Computed values

SrSnOTe (Pnma) by HSE06 hybrid DFT -> high-frequency dielectric constant 8.67, index of refraction 2.95, optical anisotropy Δn 0.922, normal-incidence reflectivity from ε_∞ 0.243, electronic contribution to the polarizability 17.7 Å³ per formula unit
Ba3Sb2O6 (P-1) by r2SCAN meta-GGA -> high-frequency dielectric constant 3.83, phonon contribution to the static permittivity 13.2, index of refraction 1.96, optical anisotropy Δn 0.054, normal-incidence reflectivity from ε_∞ 0.105, electronic contribution to the polarizability 26.0 Å³ per formula unit
NaGdCl4 (P-1) by HSE06 hybrid DFT -> high-frequency dielectric constant 2.97, index of refraction 1.72, optical anisotropy Δn 0.058, normal-incidence reflectivity from ε_∞ 0.070, electronic contribution to the polarizability 14.1 Å³ per formula unit
La2SrO4 (Fd-3m) by HSE06 hybrid DFT -> high-frequency dielectric constant 3.36, index of refraction 1.83, optical anisotropy Δn 0.000, normal-incidence reflectivity from ε_∞ 0.086, electronic contribution to the polarizability 14.4 Å³ per formula unit
BaSrMnWO6 (F-43m) by HSE06 hybrid DFT -> high-frequency dielectric constant 4.31, index of refraction 2.08, optical anisotropy Δn 0.000, normal-incidence reflectivity from ε_∞ 0.122, electronic contribution to the polarizability 16.9 Å³ per formula unit
VTaF6 (R-3m) by HSE06 hybrid DFT -> high-frequency dielectric constant 2.28, index of refraction 1.51, optical anisotropy Δn 0.008, normal-incidence reflectivity from ε_∞ 0.041, electronic contribution to the polarizability 9.39 Å³ per formula unit
BaCa3C4O12 (R32) by r2SCAN meta-GGA (remark: has imaginary modes) -> high-frequency dielectric constant 2.61, index of refraction 1.62, optical anisotropy Δn 0.161, normal-incidence reflectivity from ε_∞ 0.056, electronic contribution to the polarizability 22.5 Å³ per formula unit, largest ω_LO among the polar modes 1577 cm^-1
monoclinic GaTe (C2/m) by r2SCAN and r2SCAN+rVV10 -> high-frequency dielectric constant 8.66, phonon contribution to the static permittivity 2.06, index of refraction 2.94, optical anisotropy Δn 0.359, normal-incidence reflectivity from ε_∞ 0.243, electronic contribution to the polarizability 10.4 Å³ per formula unit; vs experiment: electronic permittivity 6.2
CsTi(C2O4)2·5H2O (P21/m) by HSE06 hybrid DFT -> high-frequency dielectric constant 2.60, index of refraction 1.61, optical anisotropy Δn 0.265, normal-incidence reflectivity from ε_∞ 0.055, electronic contribution to the polarizability 23.3 Å³ per formula unit
CdBeSi2As4 (I-4) by r2SCAN meta-GGA -> high-frequency dielectric constant 10.7, phonon contribution to the static permittivity 1.65, index of refraction 3.27, optical anisotropy Δn 0.054, normal-incidence reflectivity from ε_∞ 0.283, electronic contribution to the polarizability 31.2 Å³ per formula unit
fergusonite NbYO4 by HSE06 hybrid DFT -> high-frequency dielectric constant 4.19, index of refraction 2.05, optical anisotropy Δn 0.100, normal-incidence reflectivity from ε_∞ 0.118, electronic contribution to the polarizability 9.09 Å³ per formula unit
SrLi4P2 (R-3m) by r2SCAN meta-GGA -> high-frequency dielectric constant 6.67, phonon contribution to the static permittivity 8.01, index of refraction 2.58, optical anisotropy Δn 0.138, normal-incidence reflectivity from ε_∞ 0.195, electronic contribution to the polarizability 19.5 Å³ per formula unit
ErBO3 (C2/c) by r2SCAN meta-GGA -> high-frequency dielectric constant 3.33, phonon contribution to the static permittivity 8.33, index of refraction 1.82, optical anisotropy Δn 0.016, normal-incidence reflectivity from ε_∞ 0.085, electronic contribution to the polarizability 5.52 Å³ per formula unit; vs experiment: ErBO3 (phase not stated): refractive index 1.816 (at 589 nm, middle principal value)
Ni(BrO4)2·6H2O (P-3) by HSE06 hybrid DFT -> high-frequency dielectric constant 2.54, index of refraction 1.59, optical anisotropy Δn 0.002, normal-incidence reflectivity from ε_∞ 0.053, electronic contribution to the polarizability 21.1 Å³ per formula unit
pyrochlore Mn2Y2O7 by PBEsol+U -> high-frequency dielectric constant 7.66, phonon contribution to the static permittivity 12.0, index of refraction 2.77, optical anisotropy Δn 0.000, normal-incidence reflectivity from ε_∞ 0.220, electronic contribution to the polarizability 19.9 Å³ per formula unit
orthorhombic beta-NaVO5P by r2SCAN+U and HSE06 -> high-frequency dielectric constant 3.30, phonon contribution to the static permittivity 5.33, index of refraction 1.82, optical anisotropy Δn 0.170, normal-incidence reflectivity from ε_∞ 0.084, electronic contribution to the polarizability 9.42 Å³ per formula unit
ZnCaSrAs2 (Cmc21) by HSE06 hybrid DFT -> high-frequency dielectric constant 8.75, index of refraction 2.96, optical anisotropy Δn 0.055, normal-incidence reflectivity from ε_∞ 0.245, electronic contribution to the polarizability 21.2 Å³ per formula unit
AlBa2H7 (C2/c) by HSE06 hybrid DFT -> high-frequency dielectric constant 3.92, index of refraction 1.98, optical anisotropy Δn 0.047, normal-incidence reflectivity from ε_∞ 0.108, electronic contribution to the polarizability 16.6 Å³ per formula unit
AlSc2F9 (P-3m1) by r2SCAN meta-GGA -> high-frequency dielectric constant 2.05, phonon contribution to the static permittivity 4.32, index of refraction 1.43, optical anisotropy Δn 0.001, normal-incidence reflectivity from ε_∞ 0.031, electronic contribution to the polarizability 10.8 Å³ per formula unit
AgMgPO4 (I-4) by r2SCAN meta-GGA -> high-frequency dielectric constant 2.64, phonon contribution to the static permittivity 3.12, index of refraction 1.62, optical anisotropy Δn 0.007, normal-incidence reflectivity from ε_∞ 0.057, electronic contribution to the polarizability 8.48 Å³ per formula unit
WRh2Ba3O9 (P63/mmc) by r2SCAN meta-GGA -> high-frequency dielectric constant 6.24, phonon contribution to the static permittivity 13.6, index of refraction 2.50, optical anisotropy Δn 0.177, normal-incidence reflectivity from ε_∞ 0.183, electronic contribution to the polarizability 30.9 Å³ per formula unit
Ba2SnOF6 (Cc) by r2SCAN meta-GGA -> high-frequency dielectric constant 2.52, phonon contribution to the static permittivity 7.57, index of refraction 1.59, optical anisotropy Δn 0.046, normal-incidence reflectivity from ε_∞ 0.051, electronic contribution to the polarizability 12.8 Å³ per formula unit
MgRu2O8 (P1) by HSE06 hybrid DFT -> high-frequency dielectric constant 6.72, index of refraction 2.59, optical anisotropy Δn 1.593, normal-incidence reflectivity from ε_∞ 0.196, electronic contribution to the polarizability 28.0 Å³ per formula unit
MoY2O6 (I41/acd) by r2SCAN meta-GGA -> high-frequency dielectric constant 4.28, phonon contribution to the static permittivity 11.6, index of refraction 2.07, optical anisotropy Δn 0.013, normal-incidence reflectivity from ε_∞ 0.121, electronic contribution to the polarizability 14.4 Å³ per formula unit
Ba5P2O2 (Ima2) by HSE06 hybrid DFT -> high-frequency dielectric constant 5.90, index of refraction 2.43, optical anisotropy Δn 0.093, normal-incidence reflectivity from ε_∞ 0.174, electronic contribution to the polarizability 40.9 Å³ per formula unit
Ti11Ba4O26 (P1) by r2SCAN meta-GGA -> high-frequency dielectric constant 4.89, phonon contribution to the static permittivity 34.5, index of refraction 2.21, optical anisotropy Δn 0.150, normal-incidence reflectivity from ε_∞ 0.142, electronic contribution to the polarizability 72.0 Å³ per formula unit
WCaON2 (Pmc21) by r2SCAN meta-GGA (remark: has imaginary modes) -> high-frequency dielectric constant 7.26, index of refraction 2.69, optical anisotropy Δn 0.686, normal-incidence reflectivity from ε_∞ 0.210, electronic contribution to the polarizability 10.4 Å³ per formula unit, largest ω_LO among the polar modes 1036 cm^-1
FeBa2F6 (Cmce) by r2SCAN+U and HSE06 -> high-frequency dielectric constant 2.23, phonon contribution to the static permittivity 6.35, index of refraction 1.49, optical anisotropy Δn 0.008, normal-incidence reflectivity from ε_∞ 0.039, electronic contribution to the polarizability 11.3 Å³ per formula unit
Cr3InMn2Se8 (R-3m) by HSE06 hybrid DFT -> high-frequency dielectric constant 8.50, index of refraction 2.92, optical anisotropy Δn 0.075, normal-incidence reflectivity from ε_∞ 0.239, electronic contribution to the polarizability 53.9 Å³ per formula unit
TiCaN2 (Pmmn) by r2SCAN meta-GGA -> high-frequency dielectric constant 7.52, phonon contribution to the static permittivity 21.6, index of refraction 2.74, optical anisotropy Δn 0.203, normal-incidence reflectivity from ε_∞ 0.217, electronic contribution to the polarizability 8.73 Å³ per formula unit
Mn2BO3F (Pnma) by r2SCAN+U and HSE06 -> high-frequency dielectric constant 3.03, phonon contribution to the static permittivity 7.42, index of refraction 1.74, optical anisotropy Δn 0.057, normal-incidence reflectivity from ε_∞ 0.073, electronic contribution to the polarizability 7.43 Å³ per formula unit
Ge5Te4S (Imm2) by r2SCAN and r2SCAN+rVV10 (remark: has imaginary modes) -> high-frequency dielectric constant 38.5, index of refraction 6.21, optical anisotropy Δn 1.539, normal-incidence reflectivity from ε_∞ 0.522, electronic contribution to the polarizability 57.1 Å³ per formula unit, largest ω_LO among the polar modes 229 cm^-1